RPBE at r2SCAN's lattice gives a S–B defect pair (SSi–BSi) in c-Si (charge 0, C3v symmetry, local vibrational mode: the only one, 2-fold degenerate) an ω$_{harm}$ (64-site cell, 1 k-point) of 712 cm-1. PBEsol gives the band of the Mo-C stretch of C bonded to Mo and O (the lower in wavenumber of 2 such; one mode per cell) at the reacting site after the step Mo(CO)6 → Mo(CO)5* + CO on (101) surface of α-cristobalite SiO$_2$ with 4.9 Q³ silanols/nm² (1.6 nm² per periodic cell) (remark: such values missed their lab check in r2SCAN+rVV10; the product may have lower forms) a harmonic normal-mode frequency of 424 cm-1.